Calculated properties

At the r2SCAN meta-GGA level, B_Si-Va_Si in diamond cubic elemental silicon in Fd-3m (charge 0, Cs symmetry, local vibrational mode: the highest of 2) shows a change in harmonic wavenumber when the defect's boron-11 atom is replaced by boron-10 of 26.6 cm⁻¹.

According to HSE06 (relaxed in HSE06), V_O filled by two H in low-density amorphous InGaZnO4 (mass density 4.75 g/cm³) (8 sampled sites that can trap electrons, Fermi level at the conduction band minimum) (remark: a learned potential made the glass; not checked against measurements) has a percentage of sites with q = +2 as the lowest-energy charge state of 62 % and a percentage of sites with q = 0 as the lowest-energy charge state of 38 %.

According to RPBE//r2SCAN+rVV10, the reaction La* + 3 F* + 2 CH3COOH(g) → La vacancy + LaF(CH3COO)2(g) + 2 HF(g) at a top La atom (originally bonded to 9 F) on (0001) LaF3 (1.33 nm² cell) (remark: r2SCAN+rVV10 missed its lab check on which materials etch) has a ΔE_overall per atom removed of 3.07 eV.

According to transition-state theory on optB88-vdW//r2SCAN+rVV10, the reaction Ru(dmbd)(CO)3 → Ru(dmbd)(CO)2* + CO (Ru(dmbd)(CO)3 = tricarbonyl(2,3-dimethylbutadiene)ruthenium) at a full inhibitor layer of butylphosphonic acid (bound by BuPO3H2 + OH* → PC4H10O3* + H2O; 3.4 per nm²) on amorphous SiO2 with 4.1 OH/nm² (1.45 nm² cell, gas at 10 Pa) (remark: not checked against measurements; from a constrained structure, not a true saddle; one patch of a glass that a learned potential made; the final products' energy is unknown; the slab has a lower form; with estimated vibrations) has a log10 of the net rate per site in s⁻¹ at 150 °C, ignoring competing reactions of -52.6, a log10 of the net rate per site in s⁻¹ at 250 °C, ignoring competing reactions of -42.8 and a log10 of the net rate per site in s⁻¹ at 350 °C, ignoring competing reactions of -36.0.

At the transition-state theory on r2SCAN+rVV10 (no better than guessing on published processes) level, the initial uptake of bis(ethylbenzene)molybdenum after the inhibitor ethanol (100 Pa; a layer with a one-molecule gap in each cell wherever it stays) on TiN(100) (bare) versus OH-terminated a-SiO2 at 4.1 per nm² (precursor at 10 Pa) (remark: this method missed its lab check on sticking probabilities; first steps on ideal surfaces, not a film's selectivity; one patch of a glass that a learned potential made; the limits are for a further step that takes 1 s or no time; the slab has a lower form; this approach missed its lab check on selectivity; uptake on SiO2 is rough; uptake on TiN(100) is rough) shows a log₁₀ of uptake rate on TiN(100) over SiO2 (lower limit, 150 °C) of -19.4, a log₁₀ of uptake rate on TiN(100) over SiO2 (lower limit, 250 °C) of -15.7, a log₁₀ of uptake rate on TiN(100) over SiO2 (lower limit, 350 °C) of -13.2, an upper-bound log10 uptake-rate ratio TiN(100)/SiO2 at 150 °C of -17.9, an upper-bound log10 uptake-rate ratio TiN(100)/SiO2 at 250 °C of -11.9 and an upper-bound log10 uptake-rate ratio TiN(100)/SiO2 at 350 °C of -7.7.

According to CCSD(T)//ωB97X-D3(BJ), the gas-phase dissociative electron attachment e⁻ + Te(NMe2)(OH) → Te(NMe2) + OH⁻ (remark: not checked against measurements) has a 0 K thermochemical threshold energy of 1.02 eV.

According to HSE06 hybrid DFT, near-interfacial oxygen vacancy in the SiO2/GaN(1-100) system (1.4 Å into the amorphous SiO2 from interface 2, at a site bonded to 2 Si) (remark: one site in one model; this method missed its lab check; includes rebonding) has a mass-weighted structural difference between the equilibrium geometries in charge states +2 and 0 of 13.5 amu^½ Å.

At the r2SCAN on r2SCAN+rVV10 geometries level, a surface Al atom (bonded to 6 Al, and to N of the adsorbate; 0.3 Å above the adsorbate-free surface's top heavy atom) beside intact adsorbed NH3 on clean Al(111) surface (coverage 0.91 per nm²) shows a ground-state Bader charge of Al of 0.59 e and a Bader charge of Al with the core hole (hole charge included) of -0.69 e.

At the DFT (PBEsol) level, a 3-atom Cu cluster on a θ-TaN(0001) slab whose next N plane is replaced entirely by NH (lowest heaped or upright form) (remark: an idealized termination) shows a shortest Cu-Cu internuclear distance in the cluster of 2.29 Å, a nearest-neighbour distance to surface N of 1.94 Å, a cluster charge by Bader (QTAIM) partitioning of 0.49 e, a sum of the Hirshfeld spin moments of the cluster atoms of 0.0 μ_B and an E_adh, frozen free-cluster reference (positive = bound) of 3.00 eV.

At the rev-vdW-DF2 level, Hf in place of one Ni atom 2.1 Å below the Al/Ni-terminated NiAl(110) surface shows a Δz of Hf from the topmost clean-surface atoms (positive outward) of -1.71 Å, an off-site displacement of Hf of 0.44 Å, a Hf–Ni nearest-neighbour distance of 2.52 Å, a Hf–Al nearest-neighbour distance of 2.69 Å, a q_Bader(Hf) of 0.86 e and a max. host atom displacement of 0.59 Å.

According to rev-vdW-DF2//r2SCAN+rVV10, the reaction In* + 3 HCl(g) + 2 PMe3(g) → In vacancy holding 3 H + InCl3(PMe3)2(g) at a top In atom (originally bonded to 5 O) on clean bixbyite In2O3(111) (1.78 nm² cell) (remark: not checked against measurements) has a ΔE_overall per atom removed of -3.59 eV.

At the r2SCAN meta-GGA level, the Va_Hf defect in zircon-type hafnium(IV) silicate (net spin 2 μB at charge +2 and 1 μB at charge +1, in a metastable form at charge +1) (remark: one charge would lose its carrier to a band; such energies were too low in their lab check) shows a vertical photoluminescence energy for electron capture at charge +2 of 5.18 eV and a vertical hole photoionization energy of the defect in charge state +2 of 0.81 eV.

According to transition-state theory on optB88-vdW//r2SCAN+rVV10, MoO2Cl2 adsorbed on a full inhibitor layer of HCOOH (bound by HCOOH + NH2* → CHO2* + NH3; 4.3 per nm²), less one molecule per cell, on amorphous Si3N4 with 4.3 NH2 and 4.3 NH per 100 Å² of surface (1.16 nm² cell) (remark: not checked against measurements; one patch of a glass that a learned potential made; the slab has a lower form; with estimated vibrations) has an Arrhenius E_des for intact molecular desorption at 400 °C of 1.09 eV, a log10 of the molecular desorption rate constant in s⁻¹ at 250 °C of 6.4, a log10 of the molecular desorption rate constant in s⁻¹ at 400 °C of 8.7 and a log10 of the molecular desorption rate constant in s⁻¹ at 550 °C of 10.2.

According to B3LYP-D4/C-PCM, the aqueous cleavage of the Si-C bond of Si(OH)3-C2H5 (a cluster model of a low-k film, as made or after a plasma) by OH⁻ (3 further explicit waters, etchant at 1 mol/L, associative path) (remark: this method missed its lab check) has an increase in Gibbs energy at 25 °C across the pair of points setting the barrier in ωB97M-V of 167.2 kJ/mol.

According to r2SCAN+rVV10, the N_i defect in In3AlAs4 in P-43m (an ordered alloy) has a Bader charge on N for defect charge state q = +1 of -1.72 e and a Bader charge on N for defect charge state q = -1 of -1.78 e.

According to r2SCAN meta-GGA, the O-site N dopant in a-Ga2O3 (at an O site originally bonded to Ga at 1.82 Å, Ga at 1.84 Å, Ga at 1.89 Å, Fermi level at the conduction band minimum, against ½N2 and ½O2) (remark: a learned potential made the glass; not checked against measurements, and a related check on crystals missed; a single hole may be bound too weakly; one site in one model) has a formation energy in charge state 0 of 4.63 eV.

According to ωB97X-D3(BJ), the reactant complex of the gas-phase oxidative addition Ru(Me-amd)2(CO) + HCl → RuH(Me-amd)2Cl(CO) (singlet; Me-amd: N,N'-dimethylacetamidinate) has a ΔS(298 K, 1 bar) relative to separated reactants of -141.9 J/(mol K) and a Hirshfeld charge of the first reactant fragment of -0.18 e.

At the r2SCAN+rVV10 level, CF on the bare iridium (111) surface (coverage 0.98 per nm², intact) (remark: this method missed its lab check) shows an adsorption energy E_ads (negative = exothermic) of -5.48 eV.

At the r2SCAN+rVV10 level, Ta in place of Hf paired with N in place of O at the 180° domain wall on (010) in polar orthorhombic (Pca21) Hf0.5Zr0.5O2 (with the tetragonal pattern reversed and the polar layers in register, which is locally Pbca, cations ordered in planes that alternate along c, charge 0, defect at (0, 0, 0) and (0.25, -0.25, -0.25) of the non-polar parent's cell, 3-fold O site, one defect per 53 Å² of wall, wall moving with oxygen crossing the cation plane) (remark: not checked against measurements) shows an easier-direction activation barrier for a domain-wall step across the defect of 0.763 eV, a migration barrier for the domain-wall step through the defect, harder direction of 1.060 eV, an overall DW propagation barrier across the defect site (easier direction) of 0.763 eV, an overall migration barrier of the domain wall past the defect in the harder direction of 1.103 eV and an energy barrier for moving the defect-free domain wall over the same wall area of 0.743 eV.

At the r2SCAN + spin-orbit coupling + Boltzmann transport with a constant relaxation time level, Pd5Bi2 in C2/m (r2SCAN structure, axes b < c < a) (remark: the same calculation in r2SCAN missed its lab check on Hall coefficients for a constant mean free path) shows an ordinary RH at 295 K (low-field limit, directional average, negative if electron-like) of 1.42 ×10⁻¹⁰ m³/C.

At the r2SCAN meta-GGA level, a Si dangling bond (backed by three Si, a model of the Pb1 centre) near the interface of Si(001)/SiO2 interface, model 2 (1.1 Å into the Si from interface 2) (remark: one site in one model; one charge is only metastable; the same calculation in HSE06 failed its lab check) shows a thermodynamic transition level ε(+1/0) relative to the Si valence band maximum of -0.17 eV and a thermodynamic transition level ε(0/-1) relative to the Si valence band maximum of 0.86 eV.

At the DFT-LDA level, Be-alloyed rock-salt MgO containing 1 Be in place of Mg per 16 formula units ((001) film clamped to the lattice of NbN, space group Cm, pseudocubic axes a ≤ b) (remark: not checked against measurements; includes local shifts around the defects) shows a mean Mg polar displacement ⟨ua⟩ of 0.029 Å, an average b-axis polar displacement of magnesium atoms of 0.029 Å, a site-averaged Mg polar displacement δc of 0.011 Å and an ionic polarization P_ion (nominal charges) of 13.9 μC cm⁻².

According to r2SCAN+rVV10, t-phase Hf0.5Zr0.5O2 (P42/nmc) with 3.12% Co (cation-site basis) and 1.56% compensating O vacancies (O-site basis) (stress-free, one quasi-random Zr16Hf15CoO63 cell) (remark: not checked against measurements; the cell is held, and may deform if free) has an ε∞ (mean) of 4.92.

According to rev-vdW-DF2, CHCHC(O)CHCHC adsorbed on the Mo(110) surface has a d(C_ads–Mo_surf), shortest of 2.06 Å, a d(O_ads–Mo_surf), shortest of 2.10 Å, a longest C–C bond in the adsorbed species of 1.49 Å and a length of the C–O bond in the adsorbed state of 1.37 Å.